## Yb2O2S (P-3m1), at 3 GPa
r2SCAN-L results
remark: 4f levels left out
hole mass (harmonic mean over directions): 1.010 m_e

## ordered PbHf₀.₅Zr₀.₅O₃ (P4/mmm), at the lattice parameters of Pb₂HfTiO₆
DFT-PBEsol results
hole mass (harmonic mean over directions): 0.406 m_e

## C₆H₆AlIO₂ (P1̄), under 2 GPa
HSE06+D3 results
remark: doubtful
hole mass (harmonic mean over directions): 2.315 m_e

## PbHg₃Te₄ (I4̄2m)
SCAN+rVV10 results
remark: doubtful: the gap is so narrow that the bands may be inverted
hole mass (harmonic mean over directions): 0.650 m_e

## cesium sodium scandium chloride double perovskite (Fm3̄m), at the lattice parameters of Cs₂NaTbCl₆
DFT-PBEsol results
remark: doubtful
hole mass (harmonic mean over directions): 1.903 m_e

## ordered Mg₀.₈Zn₀.₂Se₀.₂Te₀.₈ (Cm)
DFT-PBEsol results
remark: doubtful
hole mass (harmonic mean over directions): 0.389 m_e

## C₁₀H₁₄O₄Pt (P1̄), -2.4% isotropic strain within the (001) plane
r2SCAN+rVV10 results
remark: doubtful
hole mass (harmonic mean over directions): 1.779 m_e

## PbSrAsSbO6 (F-43m)
DFT (LDA) results
remark: doubtful
hole mass (harmonic mean over directions): 0.705 m_e

## ZrTeSe₄ (C2/m)
v2-sregTM results
hole mass (harmonic mean over directions): 0.211 m_e

## AuAlO₂ (Pna2₁)
TM results
hole mass (harmonic mean over directions): 1.799 m_e

## Pd2SiS6 (C2/m)
r2SCAN+D3(BJ) results
hole mass (harmonic mean over directions): 1.138 m_e
median energy of the optical transitions: 2.575 eV

## lanthanum gallate (LaGaO₃) (Pm3̄m)
vdW-DF results
remark: doubtful
hole mass (harmonic mean over directions): 1.003 m_e

## PbBi₂Te₂Se₂ (P2/m), +3% axial strain along [100] at fixed cross-section
rev-vdW-DF2 results
remark: doubtful
hole mass (harmonic mean over directions): 0.187 m_e

## HfO₃ (Cmcm), -1% isotropic strain within the (010) plane
rev-vdW-DF2 results
remark: doubtful
hole mass (harmonic mean over directions): 3.413 m_e

## C₈H₈I₄ (P2₁/c)
PBEsol+D3 results
hole mass (harmonic mean over directions): 1.433 m_e

## beta-tin selenide, +3% biaxial strain in (001), no Poisson relaxation
rVV10 results
remark: doubtful
hole mass (harmonic mean over directions): 0.155 m_e
lab value: unstrained SnSe (orthorhombic, Pnma): hole mass = 0.15 m_e (density-of-states)